Calculated properties

We ran DFT-PBEsol on antiperovskite Ca3NSb (+1.6% uniaxial strain along [001]) and found that its mean electron mass is 0.15 m_e.
We ran optB88-vdW on cubic BAs (F-43m) (+1.6% biaxial strain in the (111) plane, other dimensions held) and found that its mean electron mass is 0.31 m_e.
When B1 PbSe (+1.5% biaxial strain in the (001) plane) is calculated with DFT-PBE, the mean electron mass is 0.12 m_e. As measured, unstrained PbSe (Fm-3m) has an electron mass of 0.07 m_e (300 K).
We ran DFT-PBE on CaZn2As2 (P-3m1) (at 4 GPa) (remark: doubtful) and found that its mean electron mass is 0.29 m_e.
When MgO (Fm-3m) is calculated with PBE+D4, the mean electron mass is 0.35 m_e.
We ran DFT-PBEsol on Zn2STe (P-4m2) (+1.2% biaxial strain in the (001) plane) and found that its mean electron mass is 0.12 m_e.
We ran DFT (LDA) on Tl2NaRhF6 (Fm-3m) and found that its mean electron mass is 0.83 m_e.
When ScAlN2 (R3m) is calculated with rSCAN, the mean electron mass is 1.90 m_e.
We ran GLLB-SC on PbBrCl (P4/nmm) (remark: doubtful) and found that its mean electron mass is 0.61 m_e.
We ran DFT-r2SCAN on AgPN2 (I-42d) and found that its mean electron mass is 0.44 m_e.
We ran DFT (LDA) on tetragonal PbTiO3 (P4mm) (at 10 GPa) (remark: doubtful) and found that its mean electron mass is 0.61 m_e.
When rock-salt BaSe (Fm-3m) (-1.5% uniaxial strain along [110], other dimensions held) is calculated with vdW-DF-C09 (remark: doubtful), the mean electron mass is 0.36 m_e.
When 2H-LiNbS2 (P63/mmc) (at 3 GPa) is calculated with TASK, the mean electron mass is 0.55 m_e.
When BaF2 (Fm-3m) (on the lattice of PbF2) is calculated with DFT-PBE, the mean electron mass is 0.48 m_e.
We ran TASK on cubic ZnS (+1.5% uniaxial strain along [001]) and found that its mean electron mass is 0.24 m_e. As measured, unstrained ZnS (cubic, F-43m) has an electron mass of 0.34 m_e.
When GaB2N2P (P3m1) (on the lattice of AlB2N2P) is calculated with r2SCAN+SOC, the mean electron mass is 0.41 m_e.
We ran WC on BeZnS2 (P3m1) (+3% uniaxial strain along [0001], other dimensions held) and found that its mean electron mass is 0.23 m_e.
When CsSrCl3 (Pm-3m) (on the lattice of CsCdCl3) is calculated with DFT-PBEsol, the mean electron mass is 0.52 m_e.
When MgSiO3 ilmenite (at 9 GPa) is calculated with BLYP, the mean electron mass is 0.41 m_e.
We ran DFT-r2SCAN on wurtzite ZnO (P63mc) (+2.25% biaxial strain in the (0001) plane, other dimensions held) and found that its mean electron mass is 0.18 m_e. As measured, unstrained ZnO (wurtzite, P63mc) has an electron mass of 0.28 m_e (isotropic).
We ran GLLB-SC on wurtzite AlN (+1% biaxial strain in the (10-10) plane, other dimensions held) and found that its mean electron mass is 0.31 m_e.
When rock salt NaCl (Fm-3m) is calculated with DFT-PBEsol, the mean electron mass is 0.39 m_e.
When GaAlP2 (P-4m2) is calculated with DFT-r2SCAN (remark: doubtful), the mean electron mass is 0.42 m_e.
We ran mBJ on zinc blende SiGe (at 0.5 GPa) and found that its mean electron mass is 0.29 m_e.
When cubic AlAs (at 4 GPa) is calculated with DFT-PBEsol, the mean electron mass is 0.30 m_e. Measurements on AlAs (F-43m) at ambient pressure find an electron mass of 0.71 m_e (density-of-states, X minimum).
When rock salt BaS (Fm-3m) (+1.5% biaxial strain in the (111) plane) is calculated with DFT-r2SCAN, the mean electron mass is 0.45 m_e.
We ran DFT-r2SCAN on InAlP2 (P-4m2) (on the lattice of GaAlP2) and found that its mean electron mass is 0.32 m_e.
When ZnSiN2 (R3m) (+1.5% biaxial strain in the (0001) plane) is calculated with PBEsol+D3(BJ), the mean electron mass is 0.20 m_e.
We ran WC on MgZnTe2 (P-4m2) (+0.5% biaxial strain in the (001) plane) and found that its mean electron mass is 0.13 m_e.
We ran DFT-PBE on cubic perovskite CsHgF3 (Pm-3m) (at 2.5 GPa) and found that its mean electron mass is 0.34 m_e.
We ran DFT-PBEsol on CaZn3O4 (P-43m) and found that its mean electron mass is 0.25 m_e.
We ran DFT-PBEsol on CdZnS2 (P-4m2) and found that its mean electron mass is 0.14 m_e.